DFT results

Crystal  Symmetry  Case  Theory  Remark  ω_max(Γ) [cm^-1]
La4SnPTe2  P2/m, monoclinic  -  SevenNet-0 (machine-learned potential)  without LO-TO splitting  221
UBC  Cmcm  +1.6% biaxial strain in the (001) plane  DFT (PBEsol)  without LO-TO splitting  931
K3LuH2F4  C2/m  -  PET-MAD-S 1.6 (machine-learned potential)  without LO-TO splitting  1273
IrCo3Ru  R3m, rhombohedral  -  SevenNet-l3i5 (machine-learned potential)  without LO-TO splitting  288